compound; space group; system; method; remark; surface formation energy [J/m²]
(001) inverse spinel nickel ferrite surface; Imma; -; DFT-r2SCAN; may be polar; 1.5
(130) orthorhombic Ga₅Ho₃ surface; Cmcm; -; DFT-r2SCAN; -; 1.2
Li2Ni2Ga3; C2/m; (22-1) surface, no spin; DFT-r2SCAN; perhaps lowered by a distortion; 0.6
(11̄1) triclinic GeNi₈Si₇ surface; P1̄; NSP calculation; DFT-r2SCAN; -; 1.7
(112̄0) trigonal HLi₁₇N₆ surface; P31m; -; DFT-r2SCAN; may be polar; 0.8
CsGaOF2; Pbcm; (120) surface; DFT-r2SCAN; -; 0.2
(010) orthorhombic As₂K₃La surface; Ibam; -; DFT-r2SCAN; -; 0.3
(112̄2) trigonal Ge₂O₆Pb surface; P3̄1m; -; DFT-r2SCAN; -; 1.3
(101̄2) hexagonal BaPd surface; P6₃/mmc; -; DFT-r2SCAN; -; 0.6
(001) tetragonal BiScTh surface; I4/mmm; -; r²SCAN+rVV10; -; 1.2
(112̄0) rhombohedral Ge₂Nb₂Ru₃ surface; R3m; -; DFT-r2SCAN; -; 2.2
(0001) hexagonal Al₃Lu₂Os surface; P6₃/mmc; -; DFT-r2SCAN; -; 1.6
(210) orthorhombic BCu₃S₃ surface; Pnma; -; r²SCAN+rVV10; -; 0.5
(203̄) monoclinic AlOsRu₆Ti₆ surface; C2/m; -; DFT-r2SCAN; -; 3.0
(100) monoclinic Cd₂₀PdSe₂₁ surface; C2/m; -; DFT-r2SCAN; -; 0.5
(101̄1) rhombohedral RbRhS₂ surface; R3̄m; -; r²SCAN+rVV10; -; 0.7
(213) tetragonal Co₂Rh surface; I4/mmm; -; DFT-r2SCAN; -; 2.5
Ge2(SO3)(SeO3)3; R-3; (11-20) surface; r²SCAN+rVV10; -; 1.0
(202̄3) hexagonal Ge₄WZr surface; P6₄22; -; DFT-r2SCAN; -; 1.3
Ta7MoSi16; P222; (101) surface; DFT-r2SCAN; -; 1.8
Sc5HfTaN8; Immm; (110) surface; DFT-r2SCAN; may be polar; 1.3
(110) orthorhombic BiLuNiPt₂Sn₂Zr₂ surface; C222₁; NSP calculation; DFT-r2SCAN; -; 1.6
CaCu3O4; Pm-3n; (110) surface; r²SCAN+U; -; 1.4
hexagonal Sb2Te; P-3m1; (01-13) surface; r²SCAN+D4; -; 0.4